Computed values

With vdW-DF-cx, we obtain for Au incorporated on the Pt sublattice in A15 Mo3Pt (Pm-3n, cubic) (substituted fraction x = 1/8) a DOS near E_F (about ±0.4 eV) of 0.993 states/eV per atom.
Calculations on neutral antisite Ti on the Ir sublattice in IrSiTi (P31m, trigonal) (periodic cell with 27 atoms) with r²SCAN+SOC (remark: doubtful: the average over energy may be far from the value at the Fermi level itself, and can even change the other way) yield a DOS near E_F (about ±0.4 eV) of 0.551 states/eV per atom.